Calculated properties

Within DFT-r2SCAN, cubic perovskite strontium nickelate is found to have a largest site-resolved magnetic moment of 0.82 μ_B, a magnetization of 0.25 T, a magnitude of the spin polarisation P at the Fermi energy of 76 % and an E(lowest non-FM order) − E(FM) of 38 meV per magnetic atom.